First-principles data

* Cm2ReO5 (#87): r2SCAN shifted to the HSE06 gap theoretical E_onset − E_g 0.07 eV, photon energy at which the direct absorption coefficient reaches 10 μm⁻¹ 3.07 eV, direct absorption coefficient at 589 nm 0.16 per μm, η_max of an ideal 0.5 μm thick solar cell (direct transitions only) 18.6 %
* FrICl6 (#166): r2SCAN shifted to the HSE06 gap + spin-orbit coupling theoretical E_onset − E_g 0.01 eV, photon energy at which the direct absorption coefficient reaches 10 μm⁻¹ 2.64 eV, direct absorption coefficient at 589 nm 0.00 per μm, η_max of an ideal 0.5 μm thick solar cell (direct transitions only) 12.8 %
* CeAgNSe (#129): r2SCAN shifted to the HSE06 gap theoretical E_onset − E_g 0.07 eV, photon energy at which the direct absorption coefficient reaches 10 μm⁻¹ 2.04 eV, direct absorption coefficient at 589 nm 12 per μm, η_max of an ideal 0.5 μm thick solar cell (direct transitions only) 28.3 %
* CsAuPSe2S (#12): r2SCAN+rVV10 shifted to the HSE06 gap theoretical E_onset − E_g 0.32 eV, photon energy at which the direct absorption coefficient reaches 10 μm⁻¹ 3.38 eV, direct absorption coefficient at 589 nm 0.13 per μm, η_max of an ideal 0.5 μm thick solar cell (direct transitions only) 13.6 %
* Mg3UN4 (I4/mmm): r2SCAN shifted to the HSE06 gap + spin-orbit coupling theoretical E_onset − E_g 0.53 eV, photon energy at which the direct absorption coefficient reaches 10 μm⁻¹ 3.48 eV, direct absorption coefficient at 589 nm 0.00 per μm, η_max of an ideal 0.5 μm thick solar cell (direct transitions only) 4.9 %
* Tl5SbSe4 (#12): r2SCAN+rVV10 shifted to the HSE06 gap theoretical E_onset − E_g 0.16 eV, photon energy at which the direct absorption coefficient reaches 10 μm⁻¹ 1.56 eV, direct absorption coefficient at 589 nm 33 per μm, η_max of an ideal 0.5 μm thick solar cell (direct transitions only) 10.8 %
* Pm6US12 (R-3): r2SCAN+rVV10 shifted to the HSE06 gap (remark: 4f levels left out) theoretical E_onset − E_g 0.36 eV, photon energy at which the direct absorption coefficient reaches 10 μm⁻¹ 2.80 eV, direct absorption coefficient at 589 nm 0.49 per μm, η_max of an ideal 0.5 μm thick solar cell (direct transitions only) 15.1 %
* C11H5N3O4 (#2): r2SCAN+rVV10 shifted to the HSE06 gap theoretical E_onset − E_g 0.04 eV, photon energy at which the direct absorption coefficient reaches 10 μm⁻¹ 2.50 eV, direct absorption coefficient at 589 nm 0.00 per μm, η_max of an ideal 0.5 μm thick solar cell (direct transitions only) 12.7 %
* SrYAgS3 (#62): r2SCAN shifted to the HSE06 gap theoretical E_onset − E_g 0.36 eV, photon energy at which the direct absorption coefficient reaches 10 μm⁻¹ 3.93 eV, direct absorption coefficient at 589 nm 0.00 per μm, η_max of an ideal 0.5 μm thick solar cell (direct transitions only) 3.9 %
* CaMg14CrO16 (#47): r2SCAN+U shifted to the HSE06 gap theoretical E_onset − E_g 0.94 eV, photon energy at which the direct absorption coefficient reaches 10 μm⁻¹ 3.07 eV, direct absorption coefficient at 589 nm 0.00 per μm, η_max of an ideal 0.5 μm thick solar cell (direct transitions only) 1.4 %
* BiMg2InO6 (#146): r2SCAN shifted to the HSE06 gap theoretical E_onset − E_g 0.14 eV, photon energy at which the direct absorption coefficient reaches 10 μm⁻¹ 3.35 eV, direct absorption coefficient at 589 nm 0.00 per μm, η_max of an ideal 0.5 μm thick solar cell (direct transitions only) 7.7 %
* CaMgB12 (#123): r2SCAN shifted to the HSE06 gap theoretical E_onset − E_g 1.79 eV, photon energy at which the direct absorption coefficient reaches 10 μm⁻¹ 3.31 eV, direct absorption coefficient at 589 nm 0.27 per μm, η_max of an ideal 0.5 μm thick solar cell (direct transitions only) 4.1 %
* Ge7Si25 (#1): r2SCAN shifted to the HSE06 gap theoretical E_onset − E_g 1.49 eV, photon energy at which the direct absorption coefficient reaches 10 μm⁻¹ 3.01 eV, direct absorption coefficient at 589 nm 0.20 per μm, η_max of an ideal 0.5 μm thick solar cell (direct transitions only) 6.5 %
* CaGa2As2 (#194): r2SCAN shifted to the HSE06 gap theoretical E_onset − E_g 0.61 eV, photon energy at which the direct absorption coefficient reaches 10 μm⁻¹ 2.42 eV, direct absorption coefficient at 589 nm 5.2 per μm, η_max of an ideal 0.5 μm thick solar cell (direct transitions only) 9.4 %
* RbTl3Br6 (#14): r2SCAN+rVV10 shifted to the HSE06 gap theoretical E_onset − E_g 0.10 eV, photon energy at which the direct absorption coefficient reaches 10 μm⁻¹ 2.49 eV, direct absorption coefficient at 589 nm 0.00 per μm, η_max of an ideal 0.5 μm thick solar cell (direct transitions only) 14.0 %
* K3AuSe13 (#13): r2SCAN+rVV10 shifted to the HSE06 gap theoretical E_onset − E_g 0.12 eV, photon energy at which the direct absorption coefficient reaches 10 μm⁻¹ 1.96 eV, direct absorption coefficient at 589 nm 22 per μm, η_max of an ideal 0.5 μm thick solar cell (direct transitions only) 28.3 %